DFT-r2SCAN predicts that B2 Ba2 Pt7 Sr1 [R-3m, no. 166] has a G-modulus of 52.9 GPa, a Young's modulus of 140 GPa, a Poisson's ratio (μ) of 0.32, a ρ of 13.3 g/cm³, a bulk modulus B of 127 GPa and an elastic anisotropy (universal index) of 0.39.